Computed values

Calculations on AgHgO (P4/mmm) with DFT (r2SCAN) yield an average volume per atom of 18.1 Å³/atom. Calculations on a sheet of MnCrS2Br2 with DFT (PBEsol) (remark: doubtful) yield a spin polarization ratio near the Fermi energy of 41.10 %. Calculations on inverse Heusler Mn2CoGe (F-43m) (+0.5% uniaxial strain along [001]) with CHGNet 0.3.0 (machine-learned potential) yield an average volume per atom of 11.9 Å³/atom. Calculations on tritin tetranitride (I-43d) with DFT (r2SCAN) yield a calculated energy band gap of 0.55 eV. Experiment gives Sn3N4 (γ, spinel, Fd-3m) a band gap of 1.55 eV. Calculations on Li4TaCo3O8 (R-3m) with LAK yield a maximum spin magnetic moment on a single atom of 2.826 Bohr magnetons. With PBE+D3(BJ), we obtain for 1T-PtSSe (P3m1 order with 50% unlike pairs) an average volume per atom of 18.4 Å³/atom. Calculations on Sc2Ge2O5 (P-3m1) with vdW-DF-C09 yield an average volume per atom of 12.8 Å³/atom. With PBE+U, we obtain for Ni4MnVO8 (Imm2) a maximum spin magnetic moment on a single atom of 3.920 Bohr magnetons.